Calculated properties

| compound | system | functional | remark | average H–Si ICOHP of added H bonded to 1 Si [eV] | mean ICOBI per H–Si bond, added H with 1 Si neighbors |
|---|---|---|---|---|---|
| initially bare Si(100), with buckled dimers (p(2×2)), after adsorbing 5.1 HBr per nm² | 1.18 nm² cell | r2SCAN+rVV10 | a rebuilt layer, which a real surface needn't reach; from a provisional projection | -6.03 | 0.92 |
| 4H-SiC(0001), with one H on each top Si atom, after adsorbing 3.1 HCl per nm² | 0.98 nm² supercell | r2SCAN+rVV10 | a rebuilt layer, which a real surface needn't reach; from a provisional projection; on the hexagonally stacked one of this polytype's two terraces | -6.28 | 0.87 |
| initially bare Si0.5Ge0.5(100), with buckled dimers (p(2×2)), after adsorbing 1.6 HF per nm² | 1.23 nm² supercell | r2SCAN+rVV10 | from a provisional projection; one random arrangement of the alloy | -6.04 | 0.93 |